First-principles data

Task: estimate the MACE-MPA-0 (machine-learned potential) result for the point defect Rh_Ti in ilmenite-type TiZnO3 (1-in-8 replacement).
Answer: substitutional energy 7.4 eV

Task: estimate the PET-OMat-S (machine-learned potential) result for the point defect Ba_La in SnLa2MgO6 (R-3, no. 148) (1-in-6 replacement).
Answer: substitutional energy 3.4 eV